First-principles data

1. NbV4B4 (I4/m, #87), using the V4NbC4 cell parameters: r²SCAN mean distance to the nearest neighbour 2.070 Å, mean distance from the B site to its 6 nearest neighbours 2.093 Å
2. cinnabar (mercury sulfide) (P3221, #154), [0001], [1-100] shear strain component = +0.75%: HSE06+D3 mean distance to the nearest neighbour 2.366 Å, shortest distance from S to its first shell of neighbours 2.365 Å, longest distance from S to its first shell of neighbours 2.366 Å
3. ordered Cd0.5Zn0.5S0.75Te0.25 (R3m, #160), biaxially strained by -3% in the (0001) plane, cell otherwise fixed: r²SCAN mean distance to the nearest neighbour 2.406 Å, shortest distance from S to its first shell of neighbours 2.295 Å, longest distance from S to its first shell of neighbours 2.486 Å
4. argutite (germanium dioxide), biaxially strained by -2.25% in the (110) plane, cell otherwise fixed: r²SCAN mean distance to the nearest neighbour 1.849 Å, shortest distance from Ge to its first shell of neighbours 1.840 Å, longest distance from Ge to its first shell of neighbours 1.900 Å
5. In6Au2AgNi3 (R-3, #148), biaxially strained by +4.5% in the (0001) plane, cell otherwise fixed: r²SCAN mean distance to the nearest neighbour 2.662 Å, shortest distance from In to its first shell of neighbours 2.716 Å, longest distance from In to its first shell of neighbours 2.975 Å
6. Ca2BaAs2 (P-3m1, #164), using the BaCa2P2 cell parameters: r²SCAN mean distance to the nearest neighbour 2.988 Å, mean distance from the As site to its 4 nearest neighbours 2.917 Å
7. AgO2 (Immm, #71), using the LiO2 cell parameters: r²SCAN mean distance to the nearest neighbour 1.644 Å, mean distance from the Ag site to its 8 nearest neighbours 2.146 Å
8. cesium ozonide (CsO3) (P21, #4), using the RbO3 cell parameters: r²SCAN mean distance to the nearest neighbour 1.734 Å, mean distance from the Cs site to its 10 nearest neighbours 3.056 Å
9. Ga7NAs6 (R3, #146), using the Al7NAs6 cell parameters: r²SCAN mean distance to the nearest neighbour 2.270 Å, mean distance from the Ga site to its first shell of neighbours 2.316 Å
10. ScGeSe3 (Cmc21), +1% biaxial strain in the (010) plane, other dimensions held: r2SCAN+rVV10 mean distance to the nearest neighbour 2.572 Å, shortest distance from Se to its first shell of neighbours 2.484 Å, longest distance from Se to its first shell of neighbours 3.055 Å
11. HgCd3S2Te2 (P3m1), on the lattice of HgZn3S2Te2: r²SCAN mean distance to the nearest neighbour 2.491 Å, mean distance from the Cd site to its 4 nearest neighbours 2.543 Å
12. Zn3La (P63/mmc, #194), using the LaAl3 cell parameters: r²SCAN mean distance to the nearest neighbour 2.871 Å, mean distance from the Zn site to its 6 nearest neighbours 2.776 Å
13. Ga3BN2P2 (P-4m2), on the lattice of Al3BN2P2: r²SCAN mean distance to the nearest neighbour 1.965 Å, mean distance from the Ga site to its first shell of neighbours 1.960 Å
14. Pb2Zn3S3Se2 (R3m), on the lattice of Hg2Zn3S3Se2: r²SCAN mean distance to the nearest neighbour 2.418 Å, mean distance from the Pb site to its 4 nearest neighbours 2.784 Å
15. Li2TeIBr5 (Cm, #8), uniaxially strained by +2% along [100], zero transverse strain: HSE06+D3 mean distance to the nearest neighbour 2.668 Å, shortest distance from I to its first shell of neighbours 2.844 Å, longest distance from I to its first shell of neighbours 3.062 Å
16. HfBaLi2O4 (I-42m, #121), using the Li2BaTiO4 cell parameters: HSE06 mean distance to the nearest neighbour 2.051 Å, mean distance from the Hf site to its 4 nearest neighbours 1.948 Å